Calculations on a (101)-oriented FeCo2Al3 surface in P4/mmm, tetragonal (10.7 Å thick layer) with DFT-r2SCAN yield a density of states N(E) averaged over approximately E_F ± 0.2 eV of 0.425 states/eV per atom, a spin polarization near the Fermi level of 0.43 % and a maximum site-projected spin moment of 2.833 μB.
Calculations on HfNbPd in P4/nmm with DFT-r2SCAN yield a density of states N(E) averaged over approximately E_F ± 0.2 eV of 0.728 states/eV per atom.
With DFT-r2SCAN, we obtain for a (110)-oriented TaCo surface in Cmcm, orthorhombic (4.2 Å thick layer) a density of states N(E) averaged over approximately E_F ± 0.2 eV of 0.962 states/eV per atom.
With DFT-PBEsol, we obtain for PtCuZn3 in C2/c, monoclinic a density of states N(E) averaged over approximately E_F ± 0.2 eV of 0.304 states/eV per atom, a shear modulus (VRH average) of 45.02 GPa, an E_VRH of 123.0 GPa, a Poisson's ratio from the Hill-averaged bulk and shear moduli of 0.366, an aggregate compressional wave velocity V_P of 4.329 km s⁻¹ and an isotropic aggregate V_S of 1.992 km s⁻¹.
With vdW-DF, we obtain for the (010) surface of SrZn2Al5 in Immm (14.6 Å film) a density of states N(E) averaged over approximately E_F ± 0.2 eV of 0.370 states/eV per atom.
Calculations on a (0001)-oriented hexagonal close-packed Sn surface (21.3 Å thick layer) with DFT-PBEsol yield a density of states N(E) averaged over approximately E_F ± 0.2 eV of 0.585 states/eV per atom.
Calculations on a (101)-oriented Hf4CuGa surface in P4/mcc, tetragonal (4.0 Å thick layer) with DFT-r2SCAN yield a density of states N(E) averaged over approximately E_F ± 0.2 eV of 0.930 states/eV per atom.
Calculations on a (11-20)-oriented Sc2InSe surface in R-3m, rhombohedral (7.3 Å thick layer) with r²SCAN+SOC yield a density of states N(E) averaged over approximately E_F ± 0.2 eV of 0.816 states/eV per atom.
Calculations on a (10-10)-oriented Y4AuCu2Zn surface in R-3m, rhombohedral (7.1 Å thick layer) with BLYP yield a density of states N(E) averaged over approximately E_F ± 0.2 eV of 0.952 states/eV per atom.
With DFT-PBEsol, we obtain for a (100)-oriented SrRuIrGa2 surface in I-4m2, tetragonal (6.4 Å thick layer) a density of states N(E) averaged over approximately E_F ± 0.2 eV of 0.885 states/eV per atom.
With DFT-PBEsol, we obtain for a (010)-oriented La3Al4Ge2 surface in C2/m, monoclinic (8.6 Å thick layer) a density of states N(E) averaged over approximately E_F ± 0.2 eV of 0.646 states/eV per atom.
Calculations on a (110)-oriented NbNi2 surface in Cmcm, orthorhombic (7.7 Å thick layer) with vdW-DF3-opt1 yield a density of states N(E) averaged over approximately E_F ± 0.2 eV of 0.694 states/eV per atom.
With DFT-PBEsol, we obtain for a (110)-oriented Sc3CoIn2 surface in P4/mmm, tetragonal (4.5 Å thick layer) a density of states N(E) averaged over approximately E_F ± 0.2 eV of 0.790 states/eV per atom and a maximum site-projected spin moment of 0.000 μB.
Calculations on a (110)-oriented Ir2Co3 surface in I4/mmm, tetragonal (7.5 Å thick layer) with DFT (LDA) yield a density of states N(E) averaged over approximately E_F ± 0.2 eV of 1.494 states/eV per atom, a spin polarization near the Fermi level of -22.44 % and a maximum site-projected spin moment of 1.692 μB.
Calculations on the (110) surface of Ca3Ir2B in C2/c (12.2 Å film) with DFT-PBEsol yield a density of states N(E) averaged over approximately E_F ± 0.2 eV of 0.411 states/eV per atom.
Calculations on MgLaCu in P-62m with r²SCAN+SOC yield a density of states N(E) averaged over approximately E_F ± 0.2 eV of 0.832 states/eV per atom.